With LDA, we obtain for cadmium incorporated on the chromium sublattice (CdCr) in CrH6Na3 (R-3) (1 in every 7 substituted) a net spin moment of the cell of 17 μB and a largest spin moment on one atom of 2.808 μB. Calculations on neutral carbon at an interstitial site (C_i) in Cu5Ru (C2/m) (30-atom simulation cell, Ru-rich chemical potentials) with HSE06 (remark: doubtful: it includes the strain energy of another functional's geometry) yield a formation energy of 1.4 eV. Calculations on the (110) surface of TaNb4CN4 (I4mm) (6.6 Å film) with PBEsol yield a work function of 3.3 eV. With HSEsol+SOC, we obtain for the (110) face of GaLa2Ni2 (Cmmm) (d_slab = 11.3 Å) a work function of 2.5 eV. With HSE06, we obtain for the (11-20) face of Ag2As2CaLi2 (R-3m) (d_slab = 11.0 Å) an ionization energy of 4.5 eV. With HSE06, we obtain for CoSe2Ti3Zr3 (P-62m) a bulk modulus of 144 GPa. Calculations on the (001) face of In3S2Se2 (C2/m) (d_slab = 19.9 Å) with PBEsol+D3(BJ) yield a density of states within about 0.2 eV of the Fermi level of 0.211 states/eV per atom. With MACE-MPA-0 (machine-learned potential), we obtain for Si substituting for Ge in Cr3GeC (Cmcm) (1 in 6) a substitution energy of -0.5 eV. With LDA, we obtain for Nb2Ni (I4/mcm) a calculated band gap of 0.0 eV. With SevenNet-0 (machine-learned potential), we obtain for CaNiSi2 (P63/mmc) a volume of 17 Å³ per atom. Calculations on the (001) face of inverse perovskite Ba3OSi (d_slab = 11.1 Å) with HSE06 yield a surface energy of 0.4 J/m². Calculations on the (001) face of BCsH4 (F-43m) (d_slab = 14.4 Å) with HLE16 yield an ionization energy of 7.6 eV.